DFT results

When gaseous Si(tBu)Cl3 (name: (tert-butyl)trichlorosilane) is calculated with binary-encounter-Bethe (BEB) theory on Hartree-Fock orbitals with an ωB97M-V threshold (remark: not checked against measurements), the total electron-impact ionization cross section at 100 eV is 20.9 Å², the total electron-impact ionization cross section at 200 eV is 16.4 Å², the total electron-impact ionization cross section at 500 eV is 9.49 Å² and the total electron-impact ionization cross section at 1000 eV is 5.72 Å². We ran PBEsol on r2SCAN geometries on Si_Ir at the (111) intrinsic stacking fault in cubic Ir [Fm-3m] (remark: not checked against measurements) and found that its segregation energy (on the site nearest the fault plane, negative if bound) is -0.250 eV. We ran r2SCAN+rVV10//rev-vdW-DF2 on the reaction Cu(CH3N(CH3)CH2CH(CH2)O)(dmap)* → Cu(dmap)* + CH3N(CH3)CH2CH(CH2)O* on Al-terminated θ-CuAl2(001) (dmap: 1-dimethylamino-2-propoxide) (remark: this method puts whole depositions too far uphill; a bond is so stretched that an adsorbate may be little more than its pieces; the surface itself rearranges) and found that its reaction energy (each species adsorbed separately) is -1.51 eV. When the reaction Hf(NEtMe)4 → Hf(NEtMe)3* + NEtMe* (Hf(NEtMe)4 = tetrakis(ethylmethylamido)hafnium) on adsorbate-free amorphous Al2O3 (slab cell with a surface area of 1.11 nm²) is calculated with HSE06-D3(BJ)//r2SCAN+rVV10 (remark: r2SCAN+rVV10 missed its lab check on barriers; an unconfirmed saddle; crowded by its periodic images; includes a rearrangement of the surface; one patch of a glass that a learned potential made), the activation barrier (from the adsorbed state) is 1.21 eV. When a free pair of neutral oxygen and lutetium atoms (lowest of the calculated electronic states) is calculated with scalar-relativistic r2SCAN, the energy of the next electron configuration found above the lowest (0.2 Å apart) is 0.32 eV, the energy of the next electron configuration found above the lowest (0.4 Å apart) is 0.27 eV, the energy of the next electron configuration found above the lowest (0.6 Å apart) is 0.22 eV, the energy of the next electron configuration found above the lowest (0.7 Å apart) is 0.46 eV, the energy of the next electron configuration found above the lowest (0.8 Å apart) is 0.46 eV and the energy of the next electron configuration found above the lowest (0.9 Å apart) is 0.54 eV. We ran ωB97X-V on the oxidative addition (OA) saddle point of the gas-phase reaction Mo(CO)5 + SiH2Cl2 → MoH(SiHCl2)(CO)5 (on the singlet potential energy surface) and found that its magnitude of the imaginary frequency is 32 cm-1 and its total Hirshfeld charge on the first reactant's atoms is 0.13 e. When gaseous Fe(PF3)2 (name: bis(trifluorophosphine)iron) is calculated with ωB97M-V//ωB97X-D3(BJ), the Fe 3d share of the orbital emptied by vertical ionization is 83 %, the P 3p share of the orbital emptied by vertical ionization is 9 % and the root-mean-square radius of the orbital emptied by vertical ionization is 1.1 Å. We ran r2SCAN on HSE06 geometries on Al on Si's site next to a vacancy of N in β-Si3N4 [P63/m] (charge -1, spin 1/2, on the N site with 3 Si at a mean 1.73 Å, about Cs symmetry, nucleus: N with 2 Si at 1.70 Å and 1 Al at 1.89 Å, 2.98 Å from the atom with the most spin) and found that its quadrupole coupling eQVzz/h of ¹⁴N is -1.95 MHz and its net spin on the atom (in its Voronoi cell) is 0.029 electrons. When a surface Ru atom (bonded to 6 Al and 4 Ru, and to C of the adsorbate; 0.1 Å above the adsorbate-free surface's top heavy atom) beside reacted COS (split into CO (on Ru) and S (on Al and Ru)) on clean (110)-oriented RuAl surface (surface coverage 1.00 nm⁻²) is calculated with r2SCAN ΔSCF on r2SCAN+rVV10 geometries (remark: its lab check passed, but had no case like this; other products may be lower), the core-level Ru 3d5/2 binding-energy shift (relative to the substrate's own line) is 0.61 eV, the initial-state part of the Ru 3d5/2 shift (relative to the substrate's own line) is 0.46 eV and the final-state (screening) part of the Ru 3d5/2 shift (relative to the substrate's own line) is 0.15 eV. When phosphorus replacing hafnium in monoclinic HfO2 [P21/c] (charge 0, spin 1/2, about C1 symmetry, nucleus: Hf with 7 O at 2.03 to 2.23 Å, 3.44 Å from the atom with the most spin) is calculated with r2SCAN on HSE06 geometries (remark: this charge is never the stable one; the isotropic part lacks core polarization), the isotropic ¹⁷⁷Hf hyperfine coupling a is 14.2 MHz and the axial ¹⁷⁷Hf hyperfine coupling b (A∥ = a + 2b) is 1.57 MHz. When the reaction Zn* + F* + Sn(acac)2(g) → Zn(acac)* + SnF(acac)(g) at a top Zn atom (originally bonded to 5 F) on ZnF2(110) (1.65 nm² cell) is calculated with HSE06-D3(BJ)//r2SCAN+rVV10 (remark: not checked against measurements), the reaction energy of the ligand's uptake is -0.66 eV. We ran PBE0-D3(BJ) on the gas-phase reaction Al(CH3)F2 → AlF2 + CH3 (remark: not checked against measurements) and found that its reaction enthalpy at 298 K is 343.7 kJ/mol and its reaction entropy at 298 K and 1 bar is 145 J/(mol K).